Simulation summary

[ωB97M-V//ωB97X-D3(BJ)] the gas-phase dissociative ionization e⁻ + VOF2 → VOF + F⁺ + 2 e⁻ (remark: not checked against measurements): thermochemical threshold energy at 0 K = 22.88 eV
[rev-vdW-DF2] MoCp adsorbed on Mo(110): net Bader charge on the adsorbate = -1.11 e, work function change on adsorption (one adsorbate per 1.12 nm²) = -0.85 eV, highest harmonic wavenumber of the adsorbate = 3044 cm-1
[GGA-PBEsol] Si at the Mo(110)/β-Si3N4(0001) coincidence interface, areal solute density 1/1.05 nm⁻², commensurate 15:2 surface cells, θ = 19.5°, ε(Si3N4) = 3.6%, 1.5% (remark: the same calculation in r2SCAN missed its lab check; an idealized interface, with no sites tried inside the Si3N4; the fracture surfaces are metastable; includes a transfer of charge that parted faces wouldn't have): Rice-Wang change in the work of separation per solute atom (negative if embrittling) (solute on the Si3N4 fracture surface) = -0.04 eV
[LAK] O vacancy in a stack of orthorhombic Hf0.5Zr0.5O2 between TiN(111) electrodes, mixed Ti/Zr site (3 Ti, 1 Zr), 1.1 Å from the electrode's outermost plane at interface 1, 6.3×10¹³ cm⁻² (remark: one site in one model; not checked against measurements): formation energy at the electrode's Fermi level (against O2 molecules) = 5.58 eV, scavenging energy to move this site's O into the electrode (negative if favourable) (between the electrode's inner atoms) = 7.09 eV, scavenging energy to move this site's O into the electrode (negative if favourable) (in a vacancy of N that the electrode already has) = 0.82 eV, energy to move this site's O to the nearer interface (negative if favourable) = -0.25 eV
[HISS] monoclinic ZnGaInO4 (P2/m), V_O, cation-ordered model, O sublattice site surrounded by 3 In + 1 Zn at 2.12 Å on average, spin moment 0 μB at charge +2 and 1 μB at charge +1, higher-energy local minimum at charge +2 (remark: one charge is never the lowest (negative U); such values missed their lab check): vertical photoionization energy (electron release from charge +1) = 1.85 eV, vertical emission energy if radiative (hole capture at charge +1) = 2.19 eV
[ωB97M-V//ωB97X-D3(BJ)] gaseous ZrMe, name: methylzirconium (remark: not checked against measurements; a ground state's spin is unsure): vertical ionization energy = 6.22 eV, adiabatic ionization energy = 6.20 eV, vertical electron affinity = 0.55 eV, adiabatic electron affinity = 0.62 eV
[r2SCAN on r2SCAN+rVV10 geometries] Ir(111) with a quarter monolayer of O adsorbed at fcc hollows in a (2×2) pattern, surface Ir atom (bonded to O and 9 Ir, and to O of the adsorbate; 1.1 Å below the adsorbate-free surface's top heavy atom; one of 2 alike) beside intact adsorbed O2, at a coverage of 0.98/nm²: Bader charge of Ir (ground state) = 0.41 e, Bader charge of Ir (with the core hole, counting its charge) = 0.23 e
[LAK on r2SCAN geometries] a-In–Ga–Zn–O with cation ratio In:Ga:Zn = 1:2:1, Zn atom (bonded to 4 O; 3.26 Å from the defect) at interstitial H (charge -1; as H on metal; nearest metals Ga at 1.5 Å, Ga at 2.7 Å, In at 2.8 Å, Ga at 3.0 Å and Ga at 3.0 Å) (remark: such values missed their lab check; a learned potential made the glass; usually not the lowest form at this charge; includes a lasting rearrangement of the glass): quadrupole coupling C_Q of ⁶⁷Zn = 9.7 MHz
[RPBE//rev-vdW-DF2] decomposition of surface-bound CH2NH to surface-bound CHNH and hydrogen adatom on Pt(111): activation barrier from the adsorbed reactant = 0.69 eV, energy of the transition state relative to the gas-phase reactant = 0.08 eV
[DFT-LDA] t-HfO2:Gd (P42/nmc) with 6.25% Gd on the cation sublattice and 1.56% charge-compensating V_O on the O sublattice, epitaxially strained to the (111) plane of the polar phase at -1% biaxial strain, in its own lowest-energy orientation, single Hf30Gd2O63 SQS (remark: not checked against measurements; the tetragonal cell is distorted, and is tetragonal only on average): mean optical permittivity = 5.12
[PBE0-D3(BJ)//ωB97X-D3(BJ)] gaseous c-C4H7F, name: fluorocyclobutane: vertical ionization energy = 10.91 eV, adiabatic ionization energy = 9.75 eV
[HSE06 + a hydrogenic model with r2SCAN's band mass] cubic TiSrO3 (Pm-3m), Si_i (remark: a lower state may be missing; the host's gap is unsure; this method missed its lab check): transition level above valence band (+4/+3) = 3.31 eV, transition level below conduction band (+4/+3) = 0.02 eV, transition level above valence band (+3/+2) = 3.33 eV, transition level below conduction band (+3/+2) = 0.00 eV, transition level above valence band (+2/+1) = 3.33 eV, transition level below conduction band (+2/+1) = 0.00 eV
[RPBE//r2SCAN+rVV10] GaF3(01-12) with a single GaF3 unit added, reaction Ga* + 3 F* + 3 HCl(g) → GaCl3(g) + 3 HF(g) at the added Ga atom (originally bonded to 6 F), 2.01 nm² surface cell (remark: r2SCAN+rVV10 missed its lab check on which materials etch): overall reaction energy per atom removed = -0.14 eV
[transition-state theory on r2SCAN+rVV10] La2Si2O7 in non-crystalline form, reaction Si-O + H2O → Si-OH + H-O of one molecule with one Si-O bond, one typical bond, r(Si–O) = 1.64 Å, CN(attacked Si) = 4 O, CN(leaving O) = 1 Si + 2 La, θ at O = 95°, 118° relative to the bond (remark: not checked against measurements; a learned potential made the glass; other bonds change too; the search is unsure in glasses with a metal; the highest of 3 saddles; includes the molecule's move from another atom, where it may react more easily; rough, as the saddle's unstable mode wasn't resolved; a higher saddle may lie on the way; no tunnelling or back reaction): log10 of the rate constant in s⁻¹ (once the molecule is beside the bond, 400 °C) = 2.2, log10 of the rate constant in s⁻¹ (once the molecule is beside the bond, 900 °C) = 7.0
[r2SCAN+rVV10] CuCl(110) slab, ligand transfer Cl* + Hacac → acac* + HCl, which hands acac to a top Cu atom (originally bonded to 3 Cl), 1.60 nm² surface cell (remark: this method missed its lab check on barriers; a lower path may exist; the product has a lower form; the whole slab distorted, so it may not be the real surface): overall barrier (largest rise from any state to a later one, desorption included) = 1.97 eV
[ωB97M-V//ωB97X-D3(BJ) (ωB97X-V for some structures)] gas-phase reaction Ru(C6H6) + Si(NH2)4 → RuH(NHSi(NH2)3)(C6H6), second reactant: a molecular model of an amino group; surface modeled: silicon nitride (remark: not checked against measurements; another of the model's groups binds in the highest saddle, which may lie too low): activation enthalpy at 298 K (from separated reactants, singlet path) = -76.1 kJ/mol